DFT results

Sc3FeC4 (Immm)
functional: r2SCAN+rVV10
work of adhesion to Cu(111) by r2SCAN+rVV10: 2.55 J/m²
wetting ratio with Cu(111) by r2SCAN+rVV10: 0.685